compound & space group & case & observed & method & remark & result \\
\hline
rock-salt AgCl & Fm-3m & - & band gap = 3.2 eV (indirect) & PBEsol+D3 & - & theoretical band-gap energy 0.70 eV \\
ScAlSb2 & P3m1, #156 & at p = 4 GPa & - & r²SCAN & - & theoretical band-gap energy 1.14 eV \\
Hf2TiNbN4 & Cmmm, #65 & +1% biaxial strain in (001), no Poisson relaxation & - & SevenNet-0 (machine-learned potential) & - & E_strain 4.385 meV/atom; half-trace of the in-plane stress tensor (compression negative) 6.240 GPa \\
BiLaO3 & R3c, #161 & - & - & PBE & doubtful: it includes the strain energy of another functional's geometry & heat of formation -2.29 eV per atom \\
KLiTe2 & P63/mmc, #194 & at p = 1.5 GPa & - & PET-OMAD-S (machine-learned potential) & without LO-TO splitting & highest optical phonon frequency at Γ 208 cm-1 \\
YInGa2Al2P6 & Cm, #8 & - & - & PBEsol & - & lattice parameter a 14.90 angstrom; b lattice parameter 3.975 angstrom; c 9.559 angstrom; calculated density 3.570 g cm⁻³; mean NN distance 2.396 angstrom; conventional-cell β 106.7 ° \\
Janus PtSSe & P3m1 & - & - & LDA & - & average Fermi velocity 4.059 10⁵ m/s \\
Mg3Zn3SSe5 & Cm & +2.25% biaxial strain in the (001) plane & - & PBE & - & average electron effective mass 0.14 m_e \\
Ca2In2O5 & Pmm2, #25 & - & - & PBEsol & - & theoretical minimum direct band gap 1.387 eV \\
cuprite-type silver oxide & - & applied [001]–[110] shear of +3.6% & unstrained Ag2O (Pn-3m): band gap = 1.2 eV & r2SCAN0+D4 & doubtful: the step to a band edge, which was taken from another method's bands, may not hold here & theoretical minimum direct band gap 2.090 eV \\
GeSi3 & Fmm2 & +1% biaxial strain in the (100) plane & - & GFN1-xTB (tight binding) & - & E_strain 1.949 meV/atom; half-trace of the in-plane stress tensor (compression negative) 1.320 GPa \\
NiInSn & Cm, #8 & - & - & PET-OMat-S (machine-learned potential) & - & lowest optical-branch frequency at the BZ center (negative for an imaginary mode) 66.39 cm-1 \\
PbSrRu2O6 & Imm2 & - & - & revPBE & - & average DOS within approximately ±0.2 eV of the Fermi level 0.487 states/eV per atom; spin polarization around the Fermi energy -37.32 %; highest spin moment of any atom 1.205 μ_B \\
α-Ti & P63/mmc & +0.5% uniaxial strain along [1-100] & - & PBE & doubtful & average Fermi velocity 2.527 10⁵ m/s \\
TmNi3Al2 & P6/mmm, #191 & - & - & PBE & - & volume 14.8 Å^3/atom \\
Al6Se5S & - & nanosheet, under an in-plane biaxial strain of +1% & - & HSEsol & - & theoretical band-gap energy 2.69 eV \\
HfTaNbN3 & Imm2, #44 & at p = 16 GPa & - & PBEsol & - & lattice parameter a 3.061 angstrom; b lattice parameter 4.339 angstrom; c 9.317 angstrom; calculated density 13.27 g cm⁻³; mean NN distance 2.155 angstrom \\
MnMoN2 & P63/mmc, #194 & - & - & r²SCAN & - & average DOS within approximately ±0.2 eV of the Fermi level 0.312 states/eV per atom; highest spin moment of any atom 2.602 μ_B \\
KLaHf2O6 & Pmm2, #25 & using the KLaTi2O6 cell parameters & - & LDA & - & mean NN distance 2.060 angstrom; mean distance d_avg of the 6 nearest atoms from the Hf site 1.950 angstrom \\
Al8Se5S3 & P3m1, #156 & - & - & PET-OMat-S+D3(BJ) (machine-learned potential) & - & heat of formation -0.74 eV per atom \\
CaSn2ZnSe4 & P4mm & at 2 GPa & - & rev-vdW-DF2 & - & ΔV/V -5.184 % \\
KNaAl2Te4 & I422, #97 & -1.5% uniaxial strain parallel to [001] & - & PBEsol & - & mean ε_trans 0.313 % \\
ScHf2TaO8 & I-4 & - & - & MACE-MPA-0 (machine-learned potential) & - & lowest optical-branch frequency at the BZ center (negative for an imaginary mode) 64.06 cm-1 \\
PbSnNb2O6 & P4/mmm, #123 & - & - & PBEsol & - & lattice parameter a 4.031 angstrom; c 8.050 angstrom; calculated density 7.714 g cm⁻³; mean NN distance 2.179 angstrom \\